Crystal, Symmetry, System, Theory, Remark, Result
Al2Mg2SbSe5, "P-3m1, no. 164", -, hybrid DFT (HSE06), -, computed least direct gap 1.03 eV
F6Mn2Na, "R3, no. 146", -, r²SCAN+U, the magnetic order is undecided, largest atomic moment 4.25 μB; magnetisation 0.00 T; lead of parallel spins over the best other order -3 meV per magnetic atom
tetragonal bismuth(III) oxyiodide, "P4/nmm, no. 129", "gap: own, wavelength: 450, thickness: 500", "r²SCAN+rVV10 with independent particles and r²SCAN+rVV10's gap, where absorption reaches 1 per μm", "by direct transitions alone, 0.53 eV above the indirect gap", photon energy at which absorption reaches 1 per μm 2.43 eV
Cl2NNb, "P2_1/m, no. 11", -, r²SCAN+rVV10, -, computed band gap 2.36 eV
zircon-type scandium(III) phosphate, -, -, r²SCAN+rVV10, -, energy of formation -3.23 eV/atom
Ga4Ge3Ni3, "Im-3m, no. 229", -, DFT (r2SCAN), -, bulk modulus 114 GPa
YBeScO4, Pnma, -, hybrid DFT (HSE06), -, computed band gap 5.76 eV
BaZnTl, P63/mmc, -, DFT (r2SCAN), -, shear modulus 14 GPa; Young's modulus 36 GPa